{"formula": "Co₃FeSi₄", "sg": "R3", "case": "neutral missing iron atom, 32-atom cell, from the pure elements", "xc": "hybrid DFT (HSE06)", "remark": "doubtful: it includes the strain energy of another functional's geometry", "formation energy [eV]": 0.8}
{"formula": "AuMgPdPt", "sg": "Pmmm", "case": "neutral missing gold atom, 32-atom cell, from the pure elements", "xc": "DFT (r2SCAN)", "formation energy [eV]": 1.7}
{"formula": "Cd₃Se₄Sn", "sg": "P4/mmm", "case": "neutral selenium antisite on the cadmium site (site 1 of 2), 32-atom cell, from the pure elements", "xc": "DFT (r2SCAN)", "formation energy [eV]": 2.2}
{"formula": "Al₃Mn₂Si₂", "sg": "Cm", "case": "neutral aluminum interstitial, 35-atom cell, from the pure elements", "xc": "DFT (PBEsol)", "formation energy [eV]": 0.4}
{"formula": "Al₂Ni₂PtRu", "sg": "P4mm", "case": "neutral aluminum antisite on the nickel site (13-fold site), 24-atom cell, from the pure elements", "xc": "AM05", "remark": "doubtful: it includes the strain energy of another functional's geometry", "formation energy [eV]": -0.4}
{"formula": "As₂Ga₅Sb₃", "sg": "Cm", "case": "neutral missing arsenic atom (site 2 of 2), 30-atom cell, from the pure elements", "xc": "DFT (PBEsol)", "remark": "doubtful", "formation energy [eV]": 2.7}
{"formula": "CaIn₅O₈", "sg": "F4̄3m", "case": "neutral missing oxygen atom (next to 1 Ca and 3 In), 56-atom cell, from the pure elements", "xc": "SevenNet-0 (machine-learned potential)", "formation energy [eV]": 4.5}
{"formula": "Ba2RuAlO6", "sg": "R-3m", "case": "neutral O vacancy (site 2 of 2), 40-atom cell, from the pure elements", "xc": "r2SCAN+D3(BJ)", "remark": "not the ground state", "formation energy [eV]": 3.8}
{"formula": "Li2UMo2O10", "sg": "P-1", "case": "neutral O vacancy (site 1 of 5), 30-atom cell, from the pure elements", "xc": "hybrid DFT (HSE06)", "remark": "doubtful: it includes the strain energy of another functional's geometry", "formation energy [eV]": 4.9}
{"formula": "CrO₆OsTl", "sg": "P312", "case": "neutral thallium interstitial, 27-atom cell, from the pure elements", "xc": "DFT (PBEsol)", "formation energy [eV]": 0.1}
{"formula": "Fe₈MgTa₃", "sg": "P3m1", "case": "neutral missing iron atom (site 4 of 4), 36-atom cell, from the pure elements", "xc": "DFT (PBEsol)", "remark": "doubtful: the cells may be in different spin or electronic states, so their differences needn't come from the stated change", "formation energy [eV]": 2.0}
{"formula": "HfRhSn", "sg": "P6̄2c", "case": "neutral oxygen at an interstitial site, 36-atom cell, from the pure elements", "xc": "hybrid DFT (HSE06)", "remark": "doubtful: it includes the strain energy of another functional's geometry", "formation energy [eV]": -2.8}
{"formula": "CuScY", "sg": "I4mm", "case": "neutral missing scandium atom, 27-atom cell, from the pure elements", "xc": "hybrid DFT (HSE06)", "remark": "doubtful: it includes the strain energy of another functional's geometry", "formation energy [eV]": 1.6}
{"formula": "Co₄FeNb", "sg": "F4̄3m", "case": "neutral cobalt antisite on the iron site, 24-atom cell, from the pure elements", "xc": "DFT (r2SCAN)", "remark": "doubtful: it includes the strain energy of another functional's geometry", "formation energy [eV]": 0.1}
{"formula": "AsGa₃InP₃", "sg": "Pm", "case": "neutral missing gallium atom (site 3 of 3), 32-atom cell, from the pure elements", "xc": "DFT (PBEsol)", "formation energy [eV]": 3.8}
{"formula": "KO₈S₂V", "sg": "R3̄", "case": "neutral vanadium interstitial, 36-atom cell, from the pure elements", "xc": "hybrid DFT (HSE06)", "remark": "doubtful: it includes the strain energy of another functional's geometry", "formation energy [eV]": 0.2}
{"formula": "FeAl3Si2", "sg": "I4cm", "case": "neutral Al vacancy (9-fold site), 24-atom cell, from the pure elements", "xc": "DFT (r2SCAN)", "formation energy [eV]": 1.2}
{"formula": "C₃Hf₂NTi₂", "sg": "R3̄m", "case": "neutral missing titanium atom, 32-atom cell, from the pure elements", "xc": "hybrid DFT (HSE06)", "remark": "doubtful: it includes the strain energy of another functional's geometry", "formation energy [eV]": 7.4}
{"formula": "Si₃Yb", "sg": "I4/mmm", "case": "neutral hydrogen at an interstitial site, 64-atom cell, Yb-rich", "xc": "r2SCAN+D3(BJ)", "formation energy [eV]": 0.9}
{"formula": "CeNi₂Si₂", "sg": "I4/mmm", "case": "neutral cerium antisite on the nickel site, 25-atom cell, from the pure elements", "xc": "DFT (PBEsol)", "formation energy [eV]": 3.1}
{"formula": "Al₄CuIrRu₂", "sg": "P4/mmm", "case": "neutral missing iridium atom, 32-atom cell, from the pure elements", "xc": "DFT (PBEsol)", "formation energy [eV]": 2.0}
{"formula": "CaGe₂MnO₇", "sg": "C2", "case": "neutral missing oxygen atom (site 2 of 4), 33-atom cell, from the pure elements", "xc": "DFT (r2SCAN)", "formation energy [eV]": 3.3}
{"formula": "Cl₆PbRbSb", "sg": "P312", "case": "neutral oxygen at an interstitial site, 27-atom cell, from the pure elements", "xc": "PBEsol+D3(BJ)", "remark": "doubtful: it includes the strain energy of another functional's geometry", "formation energy [eV]": 0.7}
{"formula": "Se₉Ta₂", "sg": "P1̄", "case": "neutral missing selenium atom (site 4 of 9), 44-atom cell, Ta-rich", "xc": "r2SCAN+D3(BJ)", "remark": "doubtful: the cell, or its vacuum, may be too small for this result", "formation energy [eV]": 0.1}